Calculated properties

| Crystal | Method | Remark | Result |
|---|---|---|---|
| non-crystalline Hf-La-Si-O (cation ratio Hf:La:Si = 52:30:18) | r2SCAN with HSE06's shift | a learned potential made the glass | calculated Tauc gap 5.64 eV; refractive index at 633 nm 1.964 |
| non-crystalline silicon-carbon-oxygen-hydrogen (38 at.% Si, 35 at.% C, 6 at.% O and 21 at.% H, 2.064 g/cm3) | r2SCAN with HSE06's shift | a learned potential made the glass; this method failed a lab check: refractive index | refractive index at 633 nm 2.200 |
| amorphous Co74P21Ga5 | r²SCAN | a learned potential made the glass | density 8.034 g/cm³; mean coordination 11.8; mean bond length 2.485 Å; formation energy -0.129 eV/atom |
| non-crystalline arsenic-antimony-tellurium-selenium (9 at.% As, 19 at.% Sb, 65 at.% Te and 7 at.% Se) | r2SCAN with HSE06's shift | a learned potential made the glass | refractive index at 1550 nm 4.751 |
| non-crystalline gallium-germanium-antimony-selenium (6 at.% Ga, 12 at.% Ge, 20 at.% Sb and 62 at.% Se) | HSE | a learned potential made the glass | calculated gap without tail states 2.23 eV |
| non-crystalline silicon-tellurium-selenium (19 at.% Si, 32.4 at.% Te and 48.6 at.% Se) | HSE | a learned potential made the glass | calculated gap without tail states 1.94 eV |
| non-crystalline Si-Al-O (cation ratio Si:Al = 58:42) | r²SCAN | a learned potential made the glass | static dielectric constant 4.77 |
| non-crystalline Hf-Si-Al-O (cation ratio Hf:Si:Al = 43:30:27) | r²SCAN | a learned potential made the glass | static dielectric constant 9.84 |
| non-crystalline Y40.8O55N4.1 | r2SCAN+rVV10 | a learned potential made the glass | density 5.019 g/cm³; Young's modulus 111 GPa; mean coordination of the cations 5.88; mean bond length 2.284 Å; formation energy -3.62 eV/atom |
| non-crystalline (Hf0.87Ti0.13)O2 | r²SCAN | a learned potential made the glass | static dielectric constant 20.5 |
| non-crystalline Zn-Sn-W-O (cation ratio Zn:Sn:W = 48:33:19) | r2SCAN+rVV10 | a learned potential made the glass | density 6.430 g/cm³; Young's modulus 89.2 GPa; mean coordination of the cations 5.09; mean bond length 1.993 Å; formation energy -1.83 eV/atom |
| non-crystalline (La0.92Al0.08)2O3 | r2SCAN with HSE06's shift | a learned potential made the glass | calculated Tauc gap 5.01 eV; refractive index at 633 nm 2.056 |
| non-crystalline (Hf0.63Si0.3Ti0.07)O2 | r2SCAN+rVV10 | a learned potential made the glass | density 6.681 g/cm³; Young's modulus 108 GPa; mean coordination of the cations 5.48; mean bond length 1.987 Å; formation energy -3.43 eV/atom |
| non-crystalline (Zr0.21Si0.1Te0.69)O2 | r2SCAN+rVV10 | a learned potential made the glass | density 5.070 g/cm³; Young's modulus 54.6 GPa; mean coordination of the cations 4.42; mean bond length 1.971 Å; formation energy -1.81 eV/atom |
| non-crystalline Zr-Nb-Ba-O (cation ratio Zr:Nb:Ba = 59:34:7) | r2SCAN+rVV10 | a learned potential made the glass | density 5.132 g/cm³; Young's modulus 98.4 GPa; mean coordination of the cations 6.34; mean bond length 2.141 Å; formation energy -3.35 eV/atom |
| amorphous In51Zn29Al20 oxide | r²SCAN | a learned potential made the glass | static dielectric constant 13.6 |
| non-crystalline germanium-sulfur (33 at.% Ge and 67 at.% S) | r2SCAN with HSE06's shift | a learned potential made the glass | refractive index at 1550 nm 2.076 |
| non-crystalline C:H (7 at.% H, 3.345 g/cm3) | r2SCAN+rVV10 | a learned potential made the glass | Young's modulus 888 GPa; mean coordination 3.89; mean bond length 1.519 Å; formation energy 0.588 eV/atom; pressure 25 GPa |
| non-crystalline IGO (In:Ga = 68:32) | r2SCAN with HSE06's shift | a learned potential made the glass | refractive index at 633 nm 2.077 |
| non-crystalline Pb-Bi-Si-La-O (cation ratio Pb:Bi:Si:La = 35:29:19:17) | r2SCAN with HSE06's shift | a learned potential made the glass | calculated Tauc gap 3.31 eV; refractive index at 633 nm 2.207 |
| non-crystalline Hf17.4Al12.1Si8.3O47.9N14.3 | r²SCAN | a learned potential made the glass | static dielectric constant 12.9 |
| non-crystalline Ta-Pb-O (cation ratio Ta:Pb = 60:40) | r2SCAN+rVV10 | a learned potential made the glass | density 7.994 g/cm³; Young's modulus 49.3 GPa; mean coordination of the cations 5.61; mean bond length 2.193 Å; formation energy -2.58 eV/atom |
| non-crystalline germanium-tellurium-selenium (47 at.% Ge, 15 at.% Te and 38 at.% Se) | r2SCAN with HSE06's shift | a learned potential made the glass | refractive index at 1550 nm 3.757 |
| non-crystalline Al-Zn-Sn-O (cation ratio Al:Zn:Sn = 40:39:21) | r2SCAN with HSE06's shift | a learned potential made the glass | refractive index at 633 nm 1.893 |
| amorphous Ta58Ba34Al8 oxide | r2SCAN+rVV10 | a learned potential made the glass | density 6.739 g/cm³; Young's modulus 66.2 GPa; mean coordination of the cations 6.35; mean bond length 2.323 Å; formation energy -3.20 eV/atom |
| non-crystalline Ta-Pb-Zr-O (cation ratio Ta:Pb:Zr = 54:25:21) | r2SCAN+rVV10 | a learned potential made the glass | density 7.480 g/cm³; Young's modulus 75.2 GPa; mean coordination of the cations 5.90; mean bond length 2.153 Å; formation energy -2.89 eV/atom |
| non-crystalline silicon-tellurium-selenium (5 at.% Si, 50 at.% Te and 45 at.% Se) | r2SCAN+rVV10 | a learned potential made the glass | density 5.031 g/cm³; Young's modulus 17.0 GPa; mean coordination 2.25; mean bond length 2.596 Å; formation energy 0.0319 eV/atom |
| non-crystalline arsenic-tellurium-selenium (29 at.% As, 44 at.% Te and 27 at.% Se) | r2SCAN with HSE06's shift | a learned potential made the glass | refractive index at 1550 nm 3.782 |
| non-crystalline arsenic-antimony-tellurium (33 at.% As, 12 at.% Sb and 55 at.% Te) | r2SCAN+rVV10 | a learned potential made the glass | density 5.554 g/cm³; Young's modulus 20.7 GPa; mean coordination 2.56; mean bond length 2.716 Å; formation energy 0.0854 eV/atom |
| non-crystalline Si31.2B3.9O58.4N6.5 | r2SCAN+rVV10 | a learned potential made the glass | density 2.299 g/cm³; Young's modulus 79.6 GPa; mean coordination of the cations 3.88; mean bond length 1.615 Å; formation energy -2.69 eV/atom |
| non-crystalline Si-P-Ca-O (cation ratio Si:P:Ca = 71:18:11) | r2SCAN with HSE06's shift | a learned potential made the glass | calculated Tauc gap 7.26 eV; refractive index at 633 nm 1.497 |
| non-crystalline germanium-antimony-sulfur (35 at.% Ge, 26 at.% Sb and 39 at.% S) | r2SCAN+rVV10 | a learned potential made the glass | density 4.356 g/cm³; Young's modulus 32.8 GPa; mean coordination 2.99; mean bond length 2.484 Å; formation energy -0.0902 eV/atom |